DFT-r2SCAN predicts that tetragonal MgAg₁₂Al₃ [P4/mmm, no. 123] has a bare intraband plasma frequency ħω_p of 7.73 eV, an unscreened plasma energy (minimum over polarisation directions) of 7.43 eV, a localized surface plasmon resonance quality factor −ε_1/ε_2 at 633 nm of 1.6, a solar absorptance of an opaque sample of 18 %, a luminous transmittance T_lum for a 10 nm thin film of 41 % and a width of the photon-energy range with hyperbolic dispersion of 0.00 eV.
DFT-r2SCAN predicts that rhombohedral Y₃ScAl₈ [R3m, no. 160] has an Al–Al nearest-neighbor distance of 2.73 Å, a shortest Y–Al distance of 3.19 Å and a shortest Sc–Al distance of 3.21 Å.